Simulation summary

Al₇O₂F₁₇ (space group C2, No. 5) by DFT-r2SCAN => volume 9.7 Å3/atom
Ga₂ZrO₃ (space group Pc, No. 7) by DFT-r2SCAN => volume 13.8 Å3/atom
NiIr₂O₅ (space group C2/m, No. 12) by r²SCAN+U => volume 10.4 Å3/atom
CrThO5 (space group Pbcn), no spin by r²SCAN+rVV10 => volume 16.4 Å3/atom
MgPtSn₂ (space group P3m1, No. 156) by DFT-r2SCAN => volume 24.3 Å3/atom
FeSnSe3 (space group P21/m) by r²SCAN+rVV10 => volume 24.9 Å3/atom
Fe₂NbSb (space group Pmn2₁, No. 31) by r²SCAN+rVV10 => volume 15.8 Å3/atom
La₂NiInO₆ (space group P6₃/mcm, No. 193) by r²SCAN+U => volume 16.0 Å3/atom
La₃ScAs₄ (space group C2/m, No. 12) by r²SCAN+rVV10 => volume 27.1 Å3/atom
Mn₂GaC (space group P6₃/mmc, No. 194) by DFT-r2SCAN => volume 11.3 Å3/atom
TaMnFe₂OsGe (space group Cmc2₁, No. 36) by r²SCAN+rVV10 => volume 13.9 Å3/atom
K₂LiSb₃O₉ (space group P3̄, No. 147) by DFT-r2SCAN => volume 14.1 Å3/atom